DFT results

| Formula | Case | Functional | Remark | Initial-state Ga 1s binding-energy shift (relative to its element's mean in the defect-free film) [eV] | Initial-state Ga 1s binding-energy shift (relative to the same atom without the defect) [eV] |
|---|---|---|---|---|---|
| a-InGaZnO$_{4}$ model prepared by cooling at 3 K/ps | Ga atom (bonded to 4 O; 2.43 Å from the defect) at interstitial H (charge -1; as a hydroxyl; nearest metals Ga at 2.4 Å, Zn at 2.5 Å, Zn at 2.6 Å, In at 2.7 Å and In at 2.8 Å) | r²SCAN | not checked against measurements; a learned potential made the glass; metals trap two of the electrons, and in HSE06 such forms are almost never as stable as charge +1; includes a lasting rearrangement of the glass; without the cell's charged background, about 0.2 eV higher per unit of positive charge; with the core hole its sign may differ | 0.30 | 0.13 |